Computed values

PtTiNb2S8 (P3m1) (+1.2% biaxial strain in the (0001) plane) was studied in HSE06+D3(BJ), where its computed band gap equals 0.00 eV. Within vdW-DF-C09, triiodoborane (P63/m) (at p = 6 GPa) is found to have a computed band gap of 1.67 eV. Within DFT-PBEsol, Zn3BeS4 (P-43m) (-0.8% [001] uniaxial strain) (remark: without LO-TO splitting) is found to have a highest zone-center phonon of 509 cm-1. sulfuryl dichloride (Fdd2) was studied in DD-r2SCANH, where its computed smallest direct gap equals 8.011 eV. HfSSe (P3m1) (at p = 1.5 GPa) was studied in r2SCAN+D3(BJ), where its lattice constant a equals 3.666 Å, its lattice constant c equals 17.62 Å, its density equals 7.034 g/cm³, its mean distance to the nearest neighbour equals 2.587 Å, its shortest distance from S to its first shell of neighbours equals 2.531 Å and its longest distance from S to its first shell of neighbours equals 2.545 Å. Within evGW0@PBEsol, InNa2SbBr6 (R3) is found to have a computed band gap of 3.31 eV. Au3Zr2 (P4/nmm) was studied in vdW-DF-cx (remark: doubtful: it includes the strain energy of another functional's geometry), where its formation energy equals -0.60 eV/atom. Within DFT-PBEsol, Mg2ZnCdTe4 (Pm) is found to have a formation energy of -0.59 eV/atom. Ni2CuAgC8N8 (Amm2) was studied in PET-OMat-S+D3(BJ) (machine-learned potential), where its formation energy equals 0.45 eV/atom. ZrNaRbF6 (P312) was studied in DFT (LDA), where its computed band gap equals 7.07 eV. In2Mg2S3Te2 (P-3m1) was studied in MACE-MPA-0+D3(BJ) (machine-learned potential), where its elastic constant C44 equals 10.82 GPa and its Poisson's ratio (Hill average) equals 0.294. NbHf3C4 (Pm-3m) was studied in DFT-PBEsol, where its volume equals 11.9 Å³/atom.